* bare m-HfO2(001) surface, ordered monolayer of the thiol C11H24OS (R-SH → RS* + H*, R = 11-hydroxyundecyl, H* on a surface anion), 2.53 molecules/nm², 2 per cell: rev-vdW-DF2 (remark: this kind of calculation missed its lab check; such tilts were far too large; includes a rearrangement of the surface) mean tilt angle θ of the tails relative to the surface normal 64.5 degrees
* bare Cu(111) substrate, ordered monolayer of the amine C6H7N (R-NH2 → RNH2*, R = phenyl), 4.55 molecules/nm², 2 per cell: rev-vdW-DF2 (remark: this kind of calculation missed its lab check; such tilts were far too large; not every molecule is bonded to the surface) mean tilt angle θ of the tails relative to the surface normal 42 degrees
* Si(111), with one H on each top Si atom, ordered monolayer of the alkene C14H12 (Si-H* + R-CH=CH2 → Si-CH2CH2R*, R = biphenyl-4-yl), 3.13 molecules per nm², 2 per cell: rev-vdW-DF2 (remark: this kind of calculation missed its lab check; such tilts were far too large) mean tilt angle θ of the tails relative to the surface normal 45 degrees